Simulation summary

GaAl3N3Sb (space group #38)
functional: PET-OMat-S (machine-learned potential)
bulk elastic modulus: 101 GPa

PbSn4SeTe4 (space group #107)
functional: r2SCAN meta-GGA
length of lattice vector a: 4.494 angstrom
cell parameter along the c axis: 32.05 angstrom
density ρ: 6.523 g/cm³
mean NN distance: 2.984 angstrom
shortest bond length from Te to its first coordination sphere: 3.000 angstrom
longest Te–neighbour distance in the first coordination sphere: 3.545 angstrom